DFT results

Task: estimate the DFT-r2SCAN result for tetragonal Co₃Ti₂Mg [P4/mmm].
Answer: absorption of a small sphere in water (400 to 700 nm) 9.3 μm²/μm³ and absorption of a small sphere in water (700 to 1350 nm) 5.7 μm²/μm³

Q: What does DFT-r2SCAN give for tetragonal GaNb₄B [P4/mcc]?
A: The absorption of a small sphere in water (400 to 700 nm) is 11 μm²/μm³ and the absorption of a small sphere in water (700 to 1350 nm) is 3.5 μm²/μm³.

Task: estimate the DFT-r2SCAN result for monoclinic Ga₃ZnIr₂Ca₂ [Cm].
Answer: absorption of a small sphere in water (400 to 700 nm) 21 μm²/μm³ and absorption of a small sphere in water (700 to 1350 nm) 5.6 μm²/μm³

Task: estimate the DFT-r2SCAN result for tetragonal In₄Au₃Ba [P4/mmm].
Answer: absorption of a small sphere in water (400 to 700 nm) 19 μm²/μm³ and absorption of a small sphere in water (700 to 1350 nm) 4.3 μm²/μm³